Relaxed structures from a DFT study of a neutral Pb atom on Ge's site in clean Ge(111)-2×2 with adatoms

They can include metastable forms and reference structures, such as a clean host or a free molecule. Learned potentials proposed many of the starting structures, and made any amorphous part.

A slab (Ge122H12Pb), relaxed in r2SCAN+rVV10 with the first 36 atoms held:
135
Lattice="13.8573 0 0 6.9286 12.0007 0 0 0 30" pbc="T T F"
H 4.619 0 6
H 11.548 0 6
H 1.155 2 6
H 8.083 2 6
H 4.619 4 6
H 11.548 4 6
H 8.083 6 6
H 15.012 6 6
H 4.619 8.001 6
H 11.548 8.001 6
H 8.083 10.001 6
H 15.012 10.001 6
Ge 4.619 0 7.54
Ge 11.548 0 7.54
Ge 1.155 2 7.54
Ge 8.083 2 7.54
Ge 4.619 4 7.54
Ge 11.548 4 7.54
Ge 8.083 6 7.54
Ge 15.012 6 7.54
Ge 4.619 8.001 7.54
Ge 11.548 8.001 7.54
Ge 8.083 10.001 7.54
Ge 15.012 10.001 7.54
Ge 0 0 8.357
Ge 6.929 0 8.357
Ge 3.464 2 8.357
Ge 10.393 2 8.357
Ge 6.929 4 8.357
Ge 13.857 4 8.357
Ge 3.464 6 8.357
Ge 10.393 6 8.357
Ge 6.929 8.001 8.357
Ge 13.857 8.001 8.357
Ge 10.393 10.001 8.357
Ge 17.322 10.001 8.357
Ge 0.005 0.008 10.793
Ge 3.455 2.002 10.792
Ge 10.393 2 10.805
Ge 6.933 4.008 10.794
Ge 13.856 3.993 10.789
Ge 3.464 6 10.805
Ge 10.383 6.001 10.792
Ge 6.933 7.993 10.792
Ge 13.861 8.009 10.793
Ge 10.396 10.007 10.801
Ge 17.315 9.996 10.789
Ge 13.862 11.995 10.792
Ge 2.31 0.003 11.629
Ge 5.774 2 11.569
Ge 12.704 1.999 11.63
Ge 9.237 4.001 11.632
Ge 16.158 3.999 11.618
Ge 5.776 6 11.632
Ge 12.702 6.001 11.564
Ge 9.241 8.006 11.616
Ge 16.166 8 11.629
Ge 5.775 10 11.564
Ge 12.706 10.002 11.629
Ge 16.17 11.992 11.618
Ge 5.774 2 13.999
Ge 12.703 6.001 13.991
Ge 5.774 10.001 13.991
Ge 2.306 0.011 14.087
Ge 12.712 1.998 14.089
Ge 9.237 4.007 14.092
Ge 16.15 3.992 14.071
Ge 5.781 6.003 14.092
Ge 9.239 8.002 14.067
Ge 16.16 8.008 14.088
Ge 12.714 10.003 14.088
Ge 16.168 11.982 14.07
Ge 8.064 1.984 14.844
Ge 4.617 3.974 14.844
Ge 4.636 0.027 14.866
Ge 11.567 4.025 14.862
Ge 8.093 6.015 14.927
Ge 14.98 5.999 14.862
Ge 11.564 7.975 14.855
Ge 18.491 8.029 14.861
Ge 8.055 10.001 14.855
Ge 15.014 10 14.949
Ge 18.493 11.971 14.862
Ge 1.155 2 14.95
Ge 4.667 0.085 17.324
Ge 8.063 1.889 17.284
Ge 4.531 3.926 17.283
Ge 11.586 4.076 17.316
Ge 14.894 6.007 17.318
Ge 11.612 7.945 17.309
Ge 4.664 8.072 17.315
Ge 8.002 10.031 17.309
Ge 18.54 11.902 17.318
Ge 14.988 1.996 17.427
Ge 8.161 6.138 17.384
Ge 15.018 9.978 17.426
Ge 10.398 10.007 17.733
Ge 10.435 1.971 17.752
Ge 17.277 6.022 17.751
Ge 0.005 0.004 18.27
Ge 3.422 1.988 18.285
Ge 13.853 3.995 18.275
Ge 10.424 6.028 18.276
Ge 6.937 8.043 18.275
Ge 13.858 8.006 18.27
Ge 17.319 9.993 18.274
Ge 13.868 11.958 18.283
Pb 6.942 4.025 18.432
Ge 10.378 10.001 20.128
Ge 10.339 2.015 20.152
Ge 3.483 5.972 20.152
Ge 6.845 0.134 20.796
Ge 3.616 2.002 20.798
Ge 13.761 4.14 20.776
Ge 10.554 6.005 20.785
Ge 13.762 7.843 20.764
Ge 6.841 8.143 20.785
Ge 17.485 9.994 20.774
Ge 20.684 11.847 20.765
Ge 6.825 3.837 21.142
Ge 9.293 0.082 21.312
Ge 12.589 1.989 21.287
Ge 16.204 4.093 21.314
Ge 16.205 7.906 21.291
Ge 9.285 8.091 21.304
Ge 12.587 9.987 21.287
Ge 9.274 11.903 21.293
Ge 9.306 3.907 21.397
Ge 5.647 6.017 21.395
Ge 12.699 5.995 22.039
Ge 19.622 9.997 22.038
Ge 5.699 1.874 22.153
Ge 10.388 9.998 22.724
Ge 10.454 1.964 22.755
Ge 17.254 6.041 22.756

A slab (Ge122H12Pb), relaxed in r2SCAN+rVV10 with the first 36 atoms held:
135
Lattice="13.8573 0 0 6.9286 12.0007 0 0 0 30" pbc="T T F"
H 4.619 0 6
H 11.548 0 6
H 1.155 2 6
H 8.083 2 6
H 4.619 4 6
H 11.548 4 6
H 8.083 6 6
H 15.012 6 6
H 4.619 8.001 6
H 11.548 8.001 6
H 8.083 10.001 6
H 15.012 10.001 6
Ge 4.619 0 7.54
Ge 11.548 0 7.54
Ge 1.155 2 7.54
Ge 8.083 2 7.54
Ge 4.619 4 7.54
Ge 11.548 4 7.54
Ge 8.083 6 7.54
Ge 15.012 6 7.54
Ge 4.619 8.001 7.54
Ge 11.548 8.001 7.54
Ge 8.083 10.001 7.54
Ge 15.012 10.001 7.54
Ge 0 0 8.357
Ge 6.929 0 8.357
Ge 3.464 2 8.357
Ge 10.393 2 8.357
Ge 6.929 4 8.357
Ge 13.857 4 8.357
Ge 3.464 6 8.357
Ge 10.393 6 8.357
Ge 6.929 8.001 8.357
Ge 13.857 8.001 8.357
Ge 10.393 10.001 8.357
Ge 17.322 10.001 8.357
Ge 0.005 0.011 10.796
Ge 3.456 1.999 10.796
Ge 10.402 1.984 10.792
Ge 6.914 4.009 10.78
Ge 13.866 3.993 10.796
Ge 3.466 6.002 10.81
Ge 10.392 6.017 10.78
Ge 6.93 7.998 10.796
Ge 13.862 8.007 10.796
Ge 10.391 10 10.81
Ge 17.31 10.002 10.796
Ge 13.859 11.989 10.796
Ge 9.238 4 11.497
Ge 2.309 0.002 11.639
Ge 5.775 1.994 11.574
Ge 12.709 2.004 11.641
Ge 2.313 3.998 11.638
Ge 5.778 6.006 11.641
Ge 12.707 5.996 11.574
Ge 9.231 8 11.642
Ge 16.166 8.002 11.638
Ge 12.702 9.997 11.638
Ge 19.629 10.005 11.572
Ge 16.16 11.997 11.641
Ge 5.734 1.973 14.005
Ge 12.746 6.022 14.005
Ge 19.627 10.008 14
Ge 2.305 0.008 14.099
Ge 12.756 1.981 14.105
Ge 2.312 3.992 14.1
Pb 9.232 4.011 14.138
Ge 5.745 6.03 14.106
Ge 9.227 8.04 14.106
Ge 16.162 8.009 14.099
Ge 12.709 9.995 14.1
Ge 16.156 11.945 14.105
Ge 4.614 0.003 14.88
Ge 7.959 1.845 14.945
Ge 4.64 3.973 14.878
Ge 11.744 4.03 14.945
Ge 15.012 6.006 14.88
Ge 11.561 7.969 14.878
Ge 18.471 8.053 14.878
Ge 8.041 10.031 14.878
Ge 18.49 11.978 14.88
Ge 1.186 1.992 14.969
Ge 7.994 6.156 15.043
Ge 15.003 9.969 14.969
Ge 4.663 0.073 17.338
Ge 4.659 3.925 17.334
Ge 14.927 5.998 17.338
Ge 11.593 7.928 17.334
Ge 18.517 8.084 17.336
Ge 7.991 10.006 17.336
Ge 18.52 11.924 17.335
Ge 1.159 2.003 17.449
Ge 7.98 1.973 17.38
Ge 11.623 4.076 17.38
Ge 15.008 9.999 17.449
Ge 8.064 6.035 17.495
Ge 10.393 1.999 17.757
Ge 3.467 6.003 17.765
Ge 10.389 9.999 17.766
Ge 13.86 0.009 18.299
Ge 3.462 1.997 18.299
Ge 6.924 4.007 18.298
Ge 13.883 3.995 18.335
Ge 10.389 6.008 18.298
Ge 6.916 8.023 18.337
Ge 13.861 8.001 18.299
Ge 17.312 10.003 18.299
Ge 13.849 11.976 18.335
Ge 10.384 2.016 20.154
Ge 17.312 6.018 20.161
Ge 10.382 10.019 20.161
Ge 6.834 0.141 20.829
Ge 3.632 2.01 20.803
Ge 6.834 3.866 20.8
Ge 13.783 4.153 20.829
Ge 10.556 6.015 20.8
Ge 13.765 7.86 20.803
Ge 6.83 8.171 20.831
Ge 17.486 10.015 20.803
Ge 20.692 11.865 20.803
Ge 9.286 0.101 21.325
Ge 12.592 2.009 21.326
Ge 9.284 3.921 21.318
Ge 2.371 4.101 21.338
Ge 5.663 6.014 21.327
Ge 16.214 7.921 21.327
Ge 9.282 8.103 21.327
Ge 12.585 9.998 21.338
Ge 9.284 11.92 21.327
Ge 5.769 2.011 22.065
Ge 12.696 6.01 22.065
Ge 19.616 10.027 22.081
Ge 10.388 2.009 22.75
Ge 3.47 6.011 22.759
Ge 10.381 10 22.759

A slab (Ge122H12Pb), relaxed in r2SCAN+rVV10 with the first 36 atoms held:
135
Lattice="13.8573 0 0 6.9286 12.0007 0 0 0 30" pbc="T T F"
H 4.619 0 6
H 11.548 0 6
H 1.155 2 6
H 8.083 2 6
H 4.619 4 6
H 11.548 4 6
H 8.083 6 6
H 15.012 6 6
H 4.619 8.001 6
H 11.548 8.001 6
H 8.083 10.001 6
H 15.012 10.001 6
Ge 4.619 0 7.54
Ge 11.548 0 7.54
Ge 1.155 2 7.54
Ge 8.083 2 7.54
Ge 4.619 4 7.54
Ge 11.548 4 7.54
Ge 8.083 6 7.54
Ge 15.012 6 7.54
Ge 4.619 8.001 7.54
Ge 11.548 8.001 7.54
Ge 8.083 10.001 7.54
Ge 15.012 10.001 7.54
Ge 0 0 8.357
Ge 6.929 0 8.357
Ge 3.464 2 8.357
Ge 10.393 2 8.357
Ge 6.929 4 8.357
Ge 13.857 4 8.357
Ge 3.464 6 8.357
Ge 10.393 6 8.357
Ge 6.929 8.001 8.357
Ge 13.857 8.001 8.357
Ge 10.393 10.001 8.357
Ge 17.322 10.001 8.357
Ge 0.006 0.008 10.797
Ge 3.43 2.001 10.78
Ge 10.398 2.001 10.809
Ge 6.945 4.031 10.78
Ge 13.863 3.994 10.797
Ge 10.383 5.999 10.797
Ge 17.319 6.006 10.809
Ge 6.931 7.992 10.797
Ge 13.86 8.01 10.797
Ge 10.39 9.996 10.809
Ge 17.312 10.003 10.797
Ge 13.874 11.972 10.78
Ge 5.774 2 11.4
Ge 9.243 0.003 11.644
Ge 12.709 2 11.64
Ge 9.243 3.997 11.644
Ge 16.167 4.006 11.645
Ge 5.769 6.003 11.644
Ge 12.702 6 11.571
Ge 9.235 7.995 11.64
Ge 16.164 8.006 11.64
Ge 5.774 10.001 11.571
Ge 12.697 9.998 11.644
Ge 9.239 11.995 11.644
Pb 5.774 1.999 14.007
Ge 12.703 6 13.998
Ge 5.774 10 13.998
Ge 12.718 2 14.102
Ge 9.276 4.027 14.109
Ge 16.124 4.021 14.11
Ge 5.778 6.048 14.11
Ge 9.231 7.987 14.102
Ge 16.159 8.014 14.102
Ge 12.706 9.953 14.11
Ge 9.196 11.981 14.109
Ge 16.206 11.974 14.11
Ge 11.595 4.034 14.881
Ge 14.958 6.023 14.881
Ge 11.555 7.94 14.881
Ge 18.483 8.059 14.881
Ge 8.03 9.976 14.881
Ge 18.525 11.964 14.881
Ge 1.159 2 14.97
Ge 8.222 1.999 14.951
Ge 4.551 4.118 14.951
Ge 8.082 5.997 14.97
Ge 15.01 10.004 14.97
Ge 11.479 11.88 14.951
Ge 11.596 4.079 17.338
Ge 14.919 6.006 17.338
Ge 11.591 7.918 17.338
Ge 18.518 8.083 17.338
Ge 7.991 9.998 17.338
Ge 18.526 11.922 17.338
Ge 4.647 0.051 17.387
Ge 8.025 2.001 17.387
Ge 15.007 2.001 17.448
Ge 4.649 3.949 17.387
Ge 8.085 6.005 17.447
Ge 15.014 9.998 17.447
Ge 10.417 1.998 17.795
Ge 17.311 6.019 17.796
Ge 10.382 9.979 17.796
Ge 0.006 0.003 18.304
Ge 3.45 2 18.31
Ge 6.936 4.013 18.309
Ge 13.862 3.998 18.303
Ge 10.388 5.997 18.304
Ge 6.928 7.995 18.303
Ge 13.857 8.006 18.304
Ge 17.316 10.003 18.304
Ge 13.864 11.989 18.309
Ge 10.389 2.015 20.187
Ge 17.311 6.019 20.187
Ge 10.383 10.012 20.187
Ge 6.844 0.146 20.815
Ge 3.626 2.008 20.815
Ge 6.841 3.865 20.815
Ge 13.774 4.151 20.808
Ge 10.558 6.007 20.808
Ge 13.765 7.863 20.808
Ge 6.84 8.148 20.808
Ge 17.486 10.012 20.808
Ge 20.698 11.861 20.808
Ge 9.294 0.1 21.339
Ge 12.602 2.005 21.343
Ge 9.29 3.916 21.344
Ge 16.218 4.103 21.34
Ge 5.66 6.007 21.34
Ge 16.21 7.927 21.348
Ge 9.284 8.09 21.343
Ge 12.588 10.003 21.34
Ge 9.286 11.914 21.345
Ge 5.772 2.003 22.062
Ge 12.701 6.004 22.061
Ge 19.629 10.004 22.061
Ge 10.406 2.004 22.783
Ge 17.311 6.018 22.783
Ge 10.383 9.991 22.783
